DFT results

With DFT (PBEsol), we obtain for Ni5AuSn6 (R-3) (at 8 GPa) a lowest optical phonon at the zone centre (negative if imaginary) of 69.91 cm⁻¹.

Calculations on rhombohedral BiGeTe2 (R-3m, rhombohedral) with MACE-MPA-0 (machine-learned potential) yield a lowest optical phonon at the zone centre (negative if imaginary) of 21.30 cm⁻¹.

Calculations on tetragonal Zr2As (I4/mmm, tetragonal) ([001] axis strained uniaxially by -1%) with r2SCAN meta-GGA yield a lowest optical phonon at the zone centre (negative if imaginary) of 94.27 cm⁻¹.

Calculations on Cd7S4Se3 (R3m) with PET-OMat-S (machine-learned potential) yield a lowest optical phonon at the zone centre (negative if imaginary) of 20.75 cm⁻¹, a mean lattice thermal conductivity at 300 K of 6.124 W/(m K), a lattice thermal conductivity across the c axis at 300 K of 6.230 W/(m K), a lattice thermal conductivity along the c axis at 300 K of 5.912 W/(m K) and a mean lattice thermal conductivity at 300 K with a single isotope of each element of 6.267 W/(m K).

Calculations on orthorhombic VTaNb (Imma, orthorhombic) (applied [100]–[001] shear of +3%) with r2SCAN meta-GGA yield a lowest optical phonon at the zone centre (negative if imaginary) of 95.81 cm⁻¹.

Calculations on rhombohedral BiK2CsF6 (R3, rhombohedral) (using the CsRb2BiF6 cell parameters) with DFT (PBEsol) yield a lowest optical phonon at the zone centre (negative if imaginary) of 48.65 cm⁻¹.

Calculations on monoclinic ZrCaK2S4 (P2/m, monoclinic) with DFT (PBEsol) yield a lowest optical phonon at the zone centre (negative if imaginary) of 76.05 cm⁻¹.

With SevenNet-l3i5 (machine-learned potential), we obtain for rhombohedral GaPd2Ba (R-3m, rhombohedral) a lowest optical phonon at the zone centre (negative if imaginary) of 49.17 cm⁻¹.